First-principles data

| formula | space group | case | method | remark | result |
|---|---|---|---|---|---|
| Mg$_{3}$ZrIr$_{4}$ | P4/mmm | - | r2SCAN meta-GGA | - | mean density of states in a window of roughly ±0.4 eV centred on E$_{F}$ 0.365 states/eV per atom |
| ZrNbSe$_{2}$Te$_{2}$ | P2/m | - | optB88-vdW | - | mean density of states in a window of roughly ±0.4 eV centred on E$_{F}$ 0.563 states/eV per atom |
| HfFe$_{6}$Zn$_{6}$ | C2/m | neutral Fe vacancy defect (site 2 of 2), 26-atom supercell | HISS | - | mean density of states in a window of roughly ±0.4 eV centred on E$_{F}$ 0.308 states/eV per atom; DOS spin polarization near E$_{F}$ 4.91 %; net μ$_{spin}$ per cell 29.26 Bohr magnetons; largest atomic spin magnetic moment 3.164 Bohr magnetons |
| Mo$_{2}$AsS$_{2}$ | P$\bar{1}$ | - | DFT-LDA | - | mean density of states in a window of roughly ±0.4 eV centred on E$_{F}$ 0.384 states/eV per atom |
| Y4SiPTe2 | P2/m | neutral Y vacancy (next to 2 P, 1 Si and 3 Te), 32-atom cell | GGA-PBEsol | - | mean density of states in a window of roughly ±0.4 eV centred on E$_{F}$ 0.226 states/eV per atom |
| TaCoAl$_{2}$ | P4/mmm | neutral Al-on-Co antisite defect, 32-atom supercell | r2SCAN meta-GGA | - | mean density of states in a window of roughly ±0.4 eV centred on E$_{F}$ 0.350 states/eV per atom; DOS spin polarization near E$_{F}$ 7.00 %; net μ$_{spin}$ per cell 3.591 Bohr magnetons; largest atomic spin magnetic moment 0.864 Bohr magnetons |
| Pd$_{5}$AuIn$_{6}$ | P2/m | neutral Pd vacancy defect (site 2 of 3), 24-atom supercell | GGA-PBEsol | - | mean density of states in a window of roughly ±0.4 eV centred on E$_{F}$ 0.344 states/eV per atom |
| MgAg$_{2}$TeSe$_{4}$ | Imma | neutral Se-on-Ag antisite defect (site 1 of 2), 32-atom supercell | BLYP | doubtful | mean density of states in a window of roughly ±0.4 eV centred on E$_{F}$ 0.300 states/eV per atom |
| LaIr$_{2}$Al$_{3}$ | P6/mmm | - | GGA-PBEsol | - | mean density of states in a window of roughly ±0.4 eV centred on E$_{F}$ 0.575 states/eV per atom |
| Pd8Zn2P | P4/mmm | neutral Pd-on-Zn antisite, 44-atom cell | HSE12 | - | mean density of states in a window of roughly ±0.4 eV centred on E$_{F}$ 0.316 states/eV per atom |
| PbNbO3 | Pm-3m | - | HSE06 hybrid DFT | - | mean density of states in a window of roughly ±0.4 eV centred on E$_{F}$ 0.268 states/eV per atom |
| IrAlO$_{4}$ | I4$_{1}$md | neutral interstitial N atom, 48-atom supercell | r2SCAN+SOC | - | mean density of states in a window of roughly ±0.4 eV centred on E$_{F}$ 0.301 states/eV per atom |
| Ti$_{2}$TaNbO$_{8}$ | Cm | N substitutional on O (site 1 of 8), 1 out of 32 | r2SCAN meta-GGA | - | mean density of states in a window of roughly ±0.4 eV centred on E$_{F}$ 0.427 states/eV per atom |
| Hf$_{2}$WSi$_{2}$ | P4/mbm | - | DFT-LDA | - | mean density of states in a window of roughly ±0.4 eV centred on E$_{F}$ 0.347 states/eV per atom |
| Sr2Ir3CuGa4 | P-4m2 | neutral Sr vacancy, 30-atom cell | GGA-PBEsol | - | mean density of states in a window of roughly ±0.4 eV centred on E$_{F}$ 0.445 states/eV per atom |
| Fe$_{2}$Co$_{3}$Pd$_{3}$ | P3m1 | - | GGA-PBEsol | - | mean density of states in a window of roughly ±0.4 eV centred on E$_{F}$ 1.072 states/eV per atom; DOS spin polarization near E$_{F}$ -52.17 %; largest atomic spin magnetic moment 2.792 Bohr magnetons |
| Ba8IrO2 | P-1 | neutral Ba vacancy (9-fold site), 33-atom cell | GGA-PBEsol | doubtful: the average over energy may be far from the value at the Fermi level itself, and can even change the other way | mean density of states in a window of roughly ±0.4 eV centred on E$_{F}$ 0.882 states/eV per atom |
| Ru2O5 | C2/c | - | HSE06 hybrid DFT | - | mean density of states in a window of roughly ±0.4 eV centred on E$_{F}$ 0.420 states/eV per atom |
| La$_{5}$TlSe$_{2}$S$_{2}$ | Cm | - | SOGGA | - | mean density of states in a window of roughly ±0.4 eV centred on E$_{F}$ 0.494 states/eV per atom; mixing energy relative to La$_{5}$TlSe$_{4}$ and La$_{5}$TlS$_{4}$ in the I4/m structure 5.977 meV per atom |
| hexagonal ZrP | P63/mmc | Hf substituting for Zr, 1 in 16 | SCAN | - | mean density of states in a window of roughly ±0.4 eV centred on E$_{F}$ 0.295 states/eV per atom |
| Hf$_{3}$Zn$_{3}$N | Fd$\bar{3}$m | Se substitutional on N, 1 out of 4 | GGA-PBEsol | - | mean density of states in a window of roughly ±0.4 eV centred on E$_{F}$ 0.563 states/eV per atom |
| Pb$_{2}$ZnSnTe$_{4}$ | P4/mmm | - | rMS-RPBEl | doubtful | mean density of states in a window of roughly ±0.4 eV centred on E$_{F}$ 0.249 states/eV per atom |
| Ti$_{2}$TaB$_{6}$ | P6/mmm | C substitutional on B, 1 out of 18 | r2SCAN+SOC | - | mean density of states in a window of roughly ±0.4 eV centred on E$_{F}$ 0.238 states/eV per atom |
| Ta$_{4}$NbMo$_{3}$ | Pmmm | neutral Ta vacancy defect (next to 6 Mo, 2 Nb and 6 Ta), 32-atom supercell | rMS-RPBEl | - | mean density of states in a window of roughly ±0.4 eV centred on E$_{F}$ 0.931 states/eV per atom |
| Nb$_{2}$VSi$_{2}$ | P4/mbm | - | r2SCAN+SOC | - | mean density of states in a window of roughly ±0.4 eV centred on E$_{F}$ 0.613 states/eV per atom |
| Pt2Se3Te | C2/m | Sb substituting for Pt (next to 5 Se and 1 Te), 1 in 12 | optB88-vdW | - | mean density of states in a window of roughly ±0.4 eV centred on E$_{F}$ 0.296 states/eV per atom |
| TiNbZn$_{4}$ | F$\bar{4}$3m | - | GGA-PBEsol | - | mean density of states in a window of roughly ±0.4 eV centred on E$_{F}$ 0.968 states/eV per atom |
| La2GaSi3 | Fmmm | K substituting for La (next to 4 Ga and 8 Si), 25% K | HSE06 hybrid DFT | - | mean density of states in a window of roughly ±0.4 eV centred on E$_{F}$ 0.394 states/eV per atom |
| Y₂IrNiAl | Imm2 | neutral Ni monovacancy, 30-atom cell | HISS | - | mean density of states in a window of roughly ±0.4 eV centred on E$_{F}$ 0.510 states/eV per atom |
| TaW$_{3}$S$_{2}$Se$_{6}$ | P$\bar{6}$m2 | - | optPBE-vdW | - | mean density of states in a window of roughly ±0.4 eV centred on E$_{F}$ 0.183 states/eV per atom |
| CaIn$_{3}$ | P6$_{3}$/mmc | Hf substitutional on Ca, 1 out of 6 | HSE06 hybrid DFT | - | mean density of states in a window of roughly ±0.4 eV centred on E$_{F}$ 0.414 states/eV per atom |
| Sc2CuGa2 | C2/m | neutral Cu-on-Sc antisite (10-fold site), 30-atom cell | r2SCAN meta-GGA | - | mean density of states in a window of roughly ±0.4 eV centred on E$_{F}$ 0.535 states/eV per atom |